When In<sub>2</sub>GeS in I-42d, tetragonal is calculated with WC, the theoretical band gap is 0.0 eV. We ran mBEEF on Al<sub>6</sub>Zn<sub>2</sub>Rh in P-62m, hexagonal (remark: doubtful: it includes the strain energy of another functional's geometry) and found that its formation energy is -0.3 eV per atom. We ran DFT-PBEsol on ZnRh<sub>5</sub>W<sub>4</sub> in P4/mmm, tetragonal and found that its bulk modulus is 288 GPa. We ran DFT-HSE06 on Br substituting for I in SrHOI in C2/m (25% Br) (remark: doubtful) and found that its lattice constant a is 12.14 Å and its change in volume per atom is -2.526 %. We ran DFT-HSE06 on substitutional phosphorus on the nitrogen site (site 1 of 4) in Hf<sub>3</sub>N<sub>2</sub>O<sub>3</sub> in Cm, monoclinic (1 in 8) and found that its theoretical widest gap near the Fermi level is 3.393 eV and its theoretical gap between filled and empty levels is 3.393 eV. We ran DFT-r2SCAN on a neutral iron vacancy (next to 4 Fe and 4 Mn) in AlFe<sub>2</sub>Mn in F-43m, cubic (32-atom cell, from the pure elements) (remark: doubtful: the cell may not be fully relaxed) and found that its formation energy is 0.4 eV. We ran DFT-HSE06 on a neutral copper vacancy in CuNiCaSi<sub>2</sub> in I-4m2, tetragonal (25-atom cell) and found that its density of states within about 0.4 eV of the Fermi level is 0.379 states/eV per atom. We ran DFT-PBEsol on substitutional tellurium on the sulfur site (site 1 of 5) in Cu<sub>2</sub>Ba<sub>3</sub>Cs<sub>2</sub>Sb<sub>2</sub>S<sub>10</sub> in P-1, triclinic (1 in 20) and found that its substitution energy is 0.8 eV. When a Fe<sub>2</sub>USi<sub>2</sub>(100) slab in I4/mmm, tetragonal (7.8 Å film) is calculated with DFT-r2SCAN (remark: doubtful), the density of states within about 0.2 eV of the Fermi level is 0.757 states/eV per atom, the spin polarisation near the Fermi level is -44.04 % and the largest spin moment on one atom is 2.847 μB. When Mo<sub>2</sub>TiSi<sub>2</sub>C<sub>5</sub> in R3m, rhombohedral is calculated with BEEF-vdW, the density of states within about 0.4 eV of the Fermi level is 0.389 states/eV per atom. We ran DFT-PBEsol on a neutral barium vacancy in Zn<sub>2</sub>Pt<sub>2</sub>Ba in I4/mmm, tetragonal (25-atom cell, from the pure elements) and found that its formation energy is 3.9 eV. We ran EV93 on substitutional titanium on the hafnium site in Co<sub>4</sub>Hf<sub>2</sub>ScSi<sub>4</sub> in C2/m, monoclinic (1 in 6) and found that its density of states within about 0.4 eV of the Fermi level is 0.638 states/eV per atom. When RuMgAs in P4/nmm, tetragonal is calculated with DFT-r2SCAN, the lattice constant a is 4.148 Å and the lattice constant c is 5.924 Å. We ran MS0 on substitutional sulfur on the oxygen site in Zr<sub>3</sub>O in R-3c, rhombohedral (1 in 8) (remark: doubtful: it includes the strain energy of another functional's geometry) and found that its substitution energy is 3.2 eV. When substitutional germanium on the aluminum site in H<sub>6</sub>AlO<sub>4</sub>I in C2/c, monoclinic (1 in 4) is calculated with r2SCAN+D3(BJ), the net spin moment of the cell is 1 μB and the largest spin moment on one atom is 0.258 μB. We ran DFT-r2SCAN on a neutral palladium vacancy (site 2 of 3) in CuPd<sub>4</sub>Sr<sub>2</sub>Ge<sub>3</sub> in P-4m2, tetragonal (30-atom cell) and found that its mean outward shift of the defect site's first shell of neighbours is -0.095 Å and its largest shift of a host atom is 0.191 Å. When Cd<sub>6</sub>TeSe<sub>5</sub> in P1, triclinic is calculated with BEEF-vdW (remark: doubtful: so small a gap may close between the k-points), the theoretical band gap is 0.0 eV. When a BiKSSe(11-20) slab in R3m, rhombohedral (6.2 Å film) is calculated with DFT-r2SCAN, the ionization energy is 4.7 eV. When Cu<sub>2</sub>GeSTe<sub>2</sub> in Imm2, orthorhombic is calculated with vdW-DF3-opt1 (remark: doubtful: it includes the strain energy of another functional's geometry), the formation energy is -0.1 eV per atom. We ran DFT-PBEsol on a neutral Al-on-Fe antisite in NaFeAlH6 in P312 (72-atom cell) and found that its theoretical widest gap near the Fermi level is 1.145 eV and its theoretical gap between filled and empty levels is 0.000 eV. We ran MACE-MPA-0 (machine-learned potential) on a Co<sub>5</sub>Mo(10-10) slab in P-62m, hexagonal (11.3 Å film) and found that its surface energy is 2.9 J/m². When substitutional selenium on the arsenic site in ordered In<sub>0.5</sub>Ga<sub>0.5</sub>P<sub>0.5</sub>As<sub>0.5</sub> in P222<sub>1</sub>, orthorhombic (1 in 8) is calculated with DFT-HSE06 (remark: doubtful: it includes the strain energy of another functional's geometry), the substitution energy is 0.6 eV. When Hf<sub>4</sub>MgN<sub>5</sub> in I4/m, tetragonal is calculated with DFT-PBEsol, the formation energy is -1.8 eV per atom. When a neutral palladium-on-indium antisite in In<sub>2</sub>Au<sub>4</sub>Pd in Cmmm, orthorhombic (28-atom cell) is calculated with DFT-r2SCAN, the mean outward shift of the defect site's first shell of neighbours is -0.029 Å and the largest shift of a host atom is 0.099 Å.